{"formula": "cubic Fr2PdBr6", "sg": "Fm-3m, No. 225", "case": "neutral V_Br center, 36-atom cell", "xc": "r2SCAN+D3(BJ)-ATM", "net spin magnetisation per cell [Bohr magnetons]": 1, "max. atomic spin moment ms [Bohr magnetons]": 0.448}
{"formula": "KV3O8", "sg": "P21/m", "case": "Ba substituting for K, 1 in 4", "xc": "r2SCAN+D3(BJ)", "net spin magnetisation per cell [Bohr magnetons]": 1, "max. atomic spin moment ms [Bohr magnetons]": 0.533}
{"formula": "CdZn3O4", "sg": "R-3m", "case": "Al substituting for Zn (site 2 of 2), 16.7% Al", "xc": "r2SCAN", "remark": "doubtful", "net spin magnetisation per cell [Bohr magnetons]": 0.120, "max. atomic spin moment ms [Bohr magnetons]": 0.038}
{"formula": "BaCaBiBr", "sg": "R-3m", "case": "neutral Ca vacancy, 32-atom cell", "xc": "PBEsol", "net spin magnetisation per cell [Bohr magnetons]": 2, "max. atomic spin moment ms [Bohr magnetons]": 0.255}
{"formula": "TiO2-II", "sg": "Pbcn", "case": "Cu substituting for Ti, 1 in 8", "xc": "PBEsol", "net spin magnetisation per cell [Bohr magnetons]": 1, "max. atomic spin moment ms [Bohr magnetons]": 0.423}
{"formula": "monoclinic Rb2NaMnO4", "sg": "P21/m, No. 11", "case": "Tc_Mn center, 1 in 4", "xc": "PBEsol", "remark": "doubtful: the run may have ended in a false, metastable or unconverged electronic or spin state", "net spin magnetisation per cell [Bohr magnetons]": 4}
{"formula": "Cu2ZnSiS4", "sg": "Pmn21", "case": "Bi substituting for Zn, 1 in 4", "xc": "r2SCAN", "net spin magnetisation per cell [Bohr magnetons]": 1, "max. atomic spin moment ms [Bohr magnetons]": 0.295}
{"formula": "ZrTiI4", "case": "Ta substituting for Zr in a sheet, 1 in 6", "xc": "HSE06", "net spin magnetisation per cell [Bohr magnetons]": 1, "max. atomic spin moment ms [Bohr magnetons]": 1.321}